[TASK] C on Si's site near the interface of SiO2 on 4H-SiC(11-20), 0.9 Å into the 4H-SiC from interface 1, at a site bonded to 3 C + 1 O (remark: one site in one model; shallow levels aren't counted): lowest-formation-energy charge state with the Fermi level at the valence band edge of 4H-SiC = 0.00 e, equilibrium charge state at EF = EC in 4H-SiC = -1 e